1. C1 Mn6 N1 Sn2 in P4/mmm: r2SCAN (remark: metallic, and in good metals electrons carry most of the heat) ratio of bulk to shear moduli (K/G) 1.62, longitudinal speed of sound 5.04 km s⁻¹, speed of sound (transverse waves) 2.94 km s⁻¹, mean sound speed 3.26 km s⁻¹, Debye temperature 404 K, theoretical minimum κ_L 1.1 W/mK
2. Ga1 Pt2 Sn1 in P2₁/m: r2SCAN shear modulus 54.7 GPa, Young's modulus E 146 GPa, negative ratio of transverse to axial strain 0.33, crystal density 13.2 g/cm³, K 135 GPa, universal anisotropy factor A_U 1.3
3. Ba1 Cu2 Ga1 Se4 in I4̄2m: r2SCAN E_f -0.9 eV atom⁻¹
4. Bi2 Pd7 Pt2 in Imm2: r2SCAN ε_2^inter(3 eV) 11, ε_2^inter(5 eV) 6.6